Simulation summary

r2SCAN ΔSCF on r2SCAN+rVV10 geometries gives an O atom (bonded to C, and to Zr of the surface; O-C 1.19 Å, O-surface Zr 2.37 Å) of intact adsorbed CoCp(CO)2 on clean m-ZrO$_2$($\bar{1}$11) (0.75 nm⁻² coverage) (remark: not checked against measurements; less sure, as electrons probably drifted into a level that the hole pulls down) a core-level O 1s binding-energy shift (relative to O bonded to C in gaseous CoCp(CO)2) of -1.00 eV and a final-state (screening) part of the O 1s shift (relative to O bonded to C in gaseous CoCp(CO)2) of -1.42 eV.